compound & symmetry & system & theory & remark & result \\
\hline
monoclinic HZO & Pc & F-W pair (F$_{\mathrm{O}}$–W$_{\mathrm{Hf}}$), atomically ordered alloy, global-minimum geometry for each charge state q & hybrid DFT (HSE06) & not checked against measurements & relaxation volume (charge 0) 3.6 Å³ \\
aqueous cleavage of the Si-H bond of Si(SiH3)(NH2)(OH)-H (a cluster model of silicon with nitrogen) by F⁻ & - & associative pathway, 3 additional explicit waters, etchant concentration 1 mol/L & ωB97M-V/C-PCM//B3LYP-D4 & this method missed its lab check; the change with temperature is unreliable & log10 of the Eyring rate per bond in s⁻¹ (80 °C, 1 mol/L of etchant) 1.3 \\
adlayer of acac on Sc/Si-terminated ScSi(010) (axes c < a < b) & - & 1.16 nm² cell, acac: acetylacetonate & r2SCAN+rVV10//rev-vdW-DF2 & not checked against measurements & mean formation energy per adsorbate (0.9 per nm², against CH4(g), H2O(g) and H2(g)) 2.74 eV; mean formation energy per adsorbate (2.6 per nm², against CH4(g), H2O(g) and H2(g)) 2.60 eV; mean formation energy per adsorbate (3.4 per nm², against CH4(g), H2O(g) and H2(g)) 2.74 eV \\
Ni/Si-terminated NiSi(111) with adsorbed CHCNH$_{2}$ & - & - & RPBE//rev-vdW-DF2 & the same calculation in rev-vdW-DF2 missed its lab check on binding energies & harmonic free energy of adsorption at 10 Pa (200 °C) -1.04 eV; harmonic free energy of adsorption at 10 Pa (300 °C) -0.75 eV; harmonic free energy of adsorption at 10 Pa (400 °C) -0.46 eV \\
scission of surface-bound CH$_{3}$NCH into surface-bound CH$_{3}$N and CH on the Al/Co termination of CoAl(110) & - & - & rev-vdW-DF2 & this method missed its lab check & activation barrier from the adsorbed reactant 1.09 eV \\
Ti5Si3 & P63/mcm & Li migration by the vacancy mechanism, on Ti's site, paired with a vacancy of Ti & optB86b-vdW on r2SCAN geometries & not checked against measurements & solute-vacancy binding energy (positive if they attract) 0.08 eV \\
clean Ru(0001) & - & reaction Ru(tmm)(CO)3 → C7H5O3Ru* + H* (by C-H scission; Ru(tmm)(CO)3 = tricarbonyl(trimethylenemethane)ruthenium) at a full inhibitor layer of benzaldehyde (bound by benzaldehyde → C7H5O* + ½ H2; 2.5 per nm²), less one molecule per cell,, lateral cell area: 1.57 nm² & r2SCAN+rVV10 & not checked against measurements & transition-state energy (relative to the separated reactants) -0.33 eV; activation barrier (from the adsorbed state) 0.48 eV; shift of the transition-state energy by the inhibitor (inhibited less uninhibited surface, each at its best site) 3.30 eV; reaction energy (from the separated reactants to the adsorbed products) -0.81 eV \\
Ga-Zn-O in the amorphous phase (Ga:Zn at. ratio 2:1) & - & O atom (bonded to 2 Ga and 1 Zn at 1.82 to 2.00 Å), melt-quench model no. 1, without defects & LAK on r2SCAN geometries & such values missed their lab check; a learned potential made the glass & quadrupole coupling C_Q of ¹⁷O 4.57 MHz \\
low-density a-InGaZnO$_{4}$ (ρ = 4.75 g/cm³) & - & 9 O atoms (those within 4 Å of the defect) at an O vacancy (charge +2; the missing O was bonded to 2 In and 1 Ga; nearest metals In at 2.1 Å, In at 2.3 Å, Ga at 2.7 Å, Ga at 3.3 Å and Ga at 3.9 Å) & DFT (r2SCAN) & not checked against measurements; a learned potential made the glass; without the cell's charged background, about 0.2 eV higher per unit of positive charge & mean initial-state O 1s binding-energy shift (relative to the same atoms without the defect) 0.10 eV \\
polar o-phase of ZrO$_{2}$ (Pca2₁) & - & biaxial strain +3% in the (001) film plane, domain-wall-free switching along the path that swaps polar and spacer layers & r2SCAN+rVV10 & not checked against measurements; the path passes a structure below both polar states & switching barrier 10.3 meV per formula unit \\
Pca21-phase ZrO$_{2}$ with calcium on 3.12% of its cation sites, 1.56% of its O sites vacant to compensate and a further 1.56% vacant without compensation & - & mechanically free, single SQS configuration Zr$_{31}$CaO$_{62}$, uniform polarization flip, spacer layers turn polar and polar layers turn into spacers & DFT (LDA) & not checked against measurements & switching barrier 34.8 meV per formula unit; energy of the reversed state relative to the start, with the dopants left in place 17.4 meV per formula unit; spontaneous polarization (half the charge switched along c) 55.1 μC/cm² \\
TiN(100) (clean surface) & - & Mo atom (in ClMoO2; bonded to 2 O and Cl, and to N and Ti of the surface) of the adsorbed product of the step MoO2Cl2 → MoO2Cl* + Cl*, surface coverage 0.86 nm⁻² & RPBE ΔSCF on r2SCAN+rVV10 geometries & its lab check passed, but had no case like this; its calibration, in a metal, may not carry over; the product may have lower forms; less sure for a transition metal in a compound & core-level Mo 3d5/2 binding energy (from the Fermi level, calibrated to one measured line) 228.94 eV \\
H-terminated Si(001)-(2×1) & - & reaction BCl3(g) + H* → BCl2* + HCl(g) (exchange with a surface group; the two bonds swap partners) at a surface Ge atom next to Si, 2.36 nm² slab cell & transition-state theory on RPBE//r2SCAN+rVV10 & not checked against measurements & log10 of the rate of crossing the barrier in s⁻¹ (from the gas at 1 Torr, per free site, 400 °C) -11.7; log10 of the rate of crossing the barrier in s⁻¹ (from the gas at 1 Torr, per free site, 600 °C) -8.4; log10 of the rate of crossing the barrier in s⁻¹ (from the gas at 1 Torr, per free site, 800 °C) -6.3; log10 of the rate of crossing the barrier in s⁻¹ (from the gas at 1 Torr, per free site, 1000 °C) -4.8 \\
V_O near the a-SiO$_{2}$/a-InGaZnO$_{4}$ interface, model 2 & - & at a depth of 2.9 Å in amorphous SiO$_{2}$ from interface 1, 2-fold coordinated by Si & HISS & one site in one model; a metastable level in HSE06; the defect moves or rebonds away from this site; includes a wider rearrangement of the stack; not converged with the cell's size; the same calculation in HSE06 missed its lab check & transition level above valence band of amorphous InGaZnO4 (+2/+1) 2.84 eV \\
α-cristobalite SiO$_{2}$(101) with 4.9 single Si-OH groups per nm² & - & reaction O-H* + HfCl4 → O-HfCl3* + HCl (first ligand exchange), 1.63 nm² slab cell & r2SCAN+rVV10 & - & zero-point correction to the adsorption energy before reaction 0.02 eV; zero-point correction to the reaction energy (from the separated reactants to the separated products) -0.12 eV \\
interstitial Mo in organosilicate glass (SiCOH) with a methyl-to-Si ratio of 1 & - & E$_{F}$ = (E$_{VBM}$ + E$_{CBM}$)/2 & DD-PBE0 on r2SCAN geometries & not checked against measurements; the glass is a bond-switching model; a higher charge may be more stable & most stable charge state 1 e \\
AlCl$_{2}$(ads) → AlCl(ads) + Cl(ads) on the W(110) surface & - & - & harmonic transition-state theory on r2SCAN+rVV10//rev-vdW-DF2 & the same calculation in rev-vdW-DF2 missed its lab check on barriers & log10 of the backward rate constant in s⁻¹ (300 °C, per site at unit coverages) 6.0 \\
one Cl atom replacing one O atom in amorphous Ga-Zn oxide (Ga:Zn atomic ratio 1:1) & - & O site, original bond lengths 1.79 Å (Ga), 1.90 Å (Zn), 1.95 Å (Zn) & hybrid DFT (HSE06) & a learned potential made the glass; not checked against measurements; one site in one model; the ion has left its site, so it's more like an interstitial near a neutral vacancy & transition level below conduction band (+1/-1) 0.33 eV \\
aqueous conversion of [Ru(C10H12N2O8)(H2O)]⁻ (octahedral, doublet, ligand bound by 2 amine N and 3 carboxyl O) to [Ru(C10H12N2O8)(H2O)2]⁻ (octahedral, doublet, ligand bound by 2 amine N and 2 carboxyl O) & - & balanced by liquid water; ligand, in any protonation state: ethylenediaminetetraacetate & LC-ωPBE-D3(BJ)/SMD//B3LYP-D4 with no outer waters & not checked against measurements & standard Gibbs energy change at 25 °C 35.2 kJ/mol \\
gaseous In(C5Me5)Me & - & name: methyl(pentamethylcyclopentadienyl)indium & B2GP-PLYP-D3(BJ)//ωB97X-D3(BJ) & not checked against measurements & vertical ionization energy 5.87 eV; adiabatic ionization energy 5.40 eV; vertical electron affinity 0.95 eV \\
Cl-terminated Ge(001)-(2×1) & - & reaction GeH2(g) + Cl* → GeH2Cl* (insertion in a surface bond) at a surface Ge atom, 2.56 nm² slab cell & r2SCAN+rVV10 & not checked against measurements; a barrierless path may exist; a lower path may exist & activation barrier (from the adsorbed state) 0.02 eV; transition-state energy (relative to the separated reactants) -0.71 eV; reverse barrier 1.67 eV; overall barrier (largest rise from any state to a later one) 0.02 eV \\
atomic O adsorbed on Mo(110) precovered with 16.9 Si per nm² & - & 1.12 nm² cell & rev-vdW-DF2 & the surface itself rearranges; the layer rearranges into a higher form than its reference, and a lower one may exist & net Bader charge on the adsorbate -1.61 e; work function change on adsorption 0.12 eV; highest harmonic wavenumber of the adsorbate 635 cm-1 \\
In-Ga-O in the amorphous phase (In:Ga at. ratio 1:1) & - & O atom (bonded to 1 In and 2 Ga; 3.36 Å from the defect) at interstitial H (charge -1; as H on metal; nearest metals In at 1.7 Å, In at 2.0 Å, Ga at 3.2 Å, Ga at 3.5 Å and In at 3.5 Å) & HSE06 on r2SCAN geometries & such values missed their lab check; a learned potential made the glass; usually not the lowest form at this charge; includes a lasting rearrangement of the glass & quadrupole coupling C_Q of ¹⁷O 6.47 MHz \\
a-In–Ga–Zn–O with cation ratio In:Ga:Zn = 4:1:1 & - & O atom (bonded to 1 In and 2 Ga; 3.25 Å from the defect) at an O vacancy (charge +2; the missing O was bonded to 1 In, 1 Ga and 2 Zn; nearest metals In at 2.3 Å, Zn at 2.4 Å, Zn at 2.5 Å, Ga at 3.1 Å and Zn at 3.2 Å) & LAK on r2SCAN geometries & such values missed their lab check; a learned potential made the glass; includes a lasting rearrangement of the glass & quadrupole coupling C_Q of ¹⁷O 4.62 MHz \\